Simulation summary

When the band of the antisymmetric deformation of SiH3 bonded to O (2 modes per cell) at the reacting site after the step O-H* + SiH3(NiPr2) → O-SiH3* + HNiPr2 on a-SiO₂ terminated by OH at an areal density of 4.1 nm⁻² (1.5 nm² cell) is calculated with r2SCAN+rVV10 (remark: such values missed their lab check in r2SCAN+rVV10; one small patch, and a learned potential made the glass; the product may have lower forms), the lower end of the band's harmonic frequency range is 952 1/cm, the ν̃_harm of the band's highest-wavenumber component is 963 1/cm, the harmonic frequency ω seen with the IR field perpendicular to the surface plane is 961 1/cm and the harmonic IR band position for light polarized parallel to the surface is 953 1/cm.